## gaseous NO3⁻, singlet, anion of: the neutral radical of the nitrato ligand
ωB97X-D3(BJ) results
per-atom O Hirshfeld charge: -0.39 e
net Hirshfeld charge on the N atom: 0.16 e

## gaseous OAc⁺, singlet, rearranged, cation of: the neutral radical of the acetato ligand
ωB97X-D3(BJ) results
per-atom O Hirshfeld charge: 0.01 e